Computed values

We ran r²SCAN on Zn<sub>2</sub>Pt<sub>2</sub>O<sub>7</sub> [No. 227] and found that its site moments (Zn) is 0.04 μB and its site moments (Pt) is 0.23 μB.
When the 193Ir nuclear gamma resonance (NGR) spectrum of Y<sub>5</sub>IrS<sub>4</sub> [No. 139] is calculated with r²SCAN, the isomer shift against Ir metal (Ir) is 3.23 mm/s.
We ran r²SCAN on CsCd<sub>2</sub> [No. 74] and found that its states at the Fermi level is 0.67 per eV per atom.
When Sr<sub>2</sub>MgZn<sub>4</sub>Sn<sub>3</sub> [No. 115] is calculated with r²SCAN, the interband ε2 (0.5 eV) is 19, the interband ε2 (0.75 eV) is 16, the interband ε2 (1 eV) is 20, the interband ε2 (1.25 eV) is 20, the interband ε2 (1.5 eV) is 21 and the interband ε2 (2 eV) is 26.